Simulation summary

monoclinic ordered Hf₀.₅Zr₀.₅O₂ (P2₁, no. 4) by GGA-PBEsol -> a-axis lattice constant 5.026 Å, cell parameter along the b axis 5.046 Å, unit cell dimension c 5.232 Å
rhombohedral Zn₃InAlO₆ (R3m, no. 160), substitutional chlorine on the oxygen site (site 3 of 6), dopant: Cl, 16.7% by GGA-PBEsol -> a-axis lattice constant 3.256 Å, unit cell dimension c 46.69 Å, average distance from the dopant site to its 4 nearest neighbors 2.593 Å, change in cell volume per atom 13.06 %
Ge2SSe, sheet, under -1.2% of biaxial strain in its plane by GGA-PBE -> a-axis lattice constant 3.796 Å, cell parameter along the b axis 4.293 Å, distance between the outermost atomic planes 2.510 Å
Pt2Al3 (P-3m1) by GGA-PBEsol -> a-axis lattice constant 4.200 Å, unit cell dimension c 5.184 Å, mass density 9.879 g/cm3, average nearest-neighbor distance 2.513 Å, minimum atomic pair distance r_min 2.499 Å; vs experimental value: a = 4.208, c = 5.172 Å (Ni2Al3 type); Pt2Al3 (phase not stated): density 9.862 g/cm³ (phase stable below 1794 K, X-ray)